{"formula": "In3GaAlN5", "sg": "R3m", "case": "+3% biaxial strain in the (10-10) plane", "xc": "B3LYP", "calculated smallest direct gap [eV]": 1.217, "energy relative to the unstrained cell [meV/atom]": 22.12, "mean in-plane stress, positive in tension [GPa]": 8.177}
{"formula": "zinc-blende CdS", "case": "-0.75% uniaxial strain along [111]", "measured": "unstrained CdS (sphalerite, F-43m): band gap 2.42 eV (298 K)", "xc": "QSGW", "calculated smallest direct gap [eV]": 2.619}